Formula & Symmetry & Case & Method & Result \\
\hline
trigonal ZnNi$_2$O$_3$ & P$\bar{3}$m1 & (10$\bar{1}$2) surface plane & r2SCAN & specific surface energy 1.02 J/m^2 \\
orthorhombic CsInSb$_4$ & Pnma & temperature: 300 & r²SCAN+rVV10 & lattice contribution to the thermal conductivity at 300 K, maximized over direction (Boltzmann equation, r2SCAN functional) 2.80 W/(m K); lattice contribution to the thermal conductivity at 300 K (directional average, single isotope per element, r2SCAN + BTE) 1.36 W/(m K); Γ$_{4ph}$/Γ$_{total}$ of heat-carrying phonons at 300 K (r2SCAN, BTE) 14.0 %; MFP below which phonons contribute 50% of κ$_{lat}$ at 300 K (r²SCAN, BTE) 15.2 nm; a-axis lattice thermal conductivity at 300 K (r2SCAN, phonon BTE) 0.69 W/(m K); phonon thermal conductivity along b at 300 K from r²SCAN Boltzmann transport calculations 2.80 W/(m K) \\